First-principles data

Q: What does r²SCAN+U+rVV10 give for Cs2CaMnI6 (space group P-3m1)?
A: The Ca NQCC (absolute value) is 0.519 MHz, the highest NQR transition frequency for Ca is 0.111 MHz, the principal component of the electric field gradient at the manganese site is -0.056 ×10²¹ V/m², the Mn quadrupolar asymmetry parameter ηQ is 0.03, the Mn NQCC (absolute value) is 0.444 MHz and the highest NQR transition frequency for Mn is 0.133 MHz.

Q: What does r2SCAN meta-GGA give for Ga4Cu4Sr (space group #87)?
A: The Cu NQCC (absolute value) is 20.4 MHz, the highest NQR transition frequency for Cu is 10.2 MHz, the principal component of the electric field gradient at the gallium site is -4.41 ×10²¹ V/m², the Ga quadrupolar asymmetry parameter ηQ is 0.16, the Ga NQCC (absolute value) is 18.2 MHz and the highest NQR transition frequency for Ga is 9.15 MHz.

Q: What does r2SCAN meta-GGA give for La2Sr2O5 (space group #64)?
A: The La NQCC (absolute value) is 22.5 MHz and the highest NQR transition frequency for La is 4.83 MHz.

Task: estimate the r2SCAN meta-GGA result for Pd14MgSb (space group #123).
Answer: Sb NQCC (absolute value) 42.9 MHz and highest NQR transition frequency for Sb 12.9 MHz

Q: What does r2SCAN meta-GGA give for Sr2ZnRuO5 (space group Cmc21)?
A: The Ru NQCC (absolute value) is 82.4 MHz and the highest NQR transition frequency for Ru is 24.7 MHz.

Q: What does r²SCAN+rVV10 give for CsMnThS3 (space group Cmcm)?
A: The Mn NQCC (absolute value) is 43.6 MHz, the highest NQR transition frequency for Mn is 11.6 MHz, the principal component of the electric field gradient at the thorium site is 18.8 ×10²¹ V/m², the Th quadrupolar asymmetry parameter ηQ is 0.50, the Th NQCC (absolute value) is 1411 MHz and the highest NQR transition frequency for Th is 405 MHz.

Q: What does r2SCAN meta-GGA give for Cr3Mn2NaS8 (space group #160)?
A: The Cr NQCC (absolute value) is 5.36 MHz and the highest NQR transition frequency for Cr is 2.75 MHz.

Q: What does r²SCAN+rVV10 give for TiLiK2As2 (space group #72)?
A: The Li NQCC (absolute value) is 0.100 MHz, the highest NQR transition frequency for Li is 0.058 MHz, the principal component of the electric field gradient at the titanium site is -3.82 ×10²¹ V/m², the Ti quadrupolar asymmetry parameter ηQ is 0.69, the Ti NQCC (absolute value) is 22.8 MHz and the highest NQR transition frequency for Ti is 4.64 MHz.